1. BaPd5P2 (Immm): DFT (r2SCAN) Fermi-level DOS projected onto Ba 5d orbitals (per eV per Ba atom) 0.48, Fermi-level DOS projected onto Pd 4d orbitals (per eV per Pd atom) 0.50, Fermi-level DOS projected onto P 3p orbitals (per eV per P atom) 0.77
2. Sr2IrZn2 (C2/m): DFT (r2SCAN) imaginary dielectric function ε2 (interband only) at 3 eV 8.5, imaginary dielectric function ε2 (interband only) at 5 eV 3.8
3. SrAu6Ge3 (R3): DFT (r2SCAN) ε1 at 633 nm -1.0, imaginary part of the dielectric function at 633 nm 23
4. Ba3InAs3 (Pnma): hybrid DFT (HSE06) theoretical minimum vertical gap between the valence and conduction bands 1.05 eV, theoretical electronic band gap Eg with SOC included 0.99 eV